- hydroxylated monoclinic ZrO2(-111), with 4.5 bridging OH per nm², surface Zr atom (bonded to 6 O; 1.4 Å below the adsorbate-free surface's top heavy atom) beside intact adsorbed SiMe3(NMe2), coverage 0.75 per nm²: r2SCAN+rVV10 (remark: a bond of the surface opens) length of the shortest zirconium–oxygen bond 1.98 angstrom, d_max(Zr–O) 2.22 angstrom